crystal & symmetry & method & result \\
\hline
Ge incorporated in Si(001) at ε = −2% under Cl exposure with Δμ(Cl) = −0.31 eV & - & VASP (PBE) & surface free energy γ_s 0.674 J m-2; clearing threshold in Δμ -0.832 eV; distance to the nearest phase transition 0.52 eV; energy change on segregation -0.0437 eV \\
rhombohedral La3GaO6 & R-3 & HSE06 & net spin moment 0.00 μB per atom \\
orthorhombic BeSiN2 & - & r²SCAN+rVV10 & E_form -1.46 eV/atom \\
rhombohedral Pb3ZnW3O12(OH)2 & R-3m & r²SCAN & E_form -1.83 eV/atom \\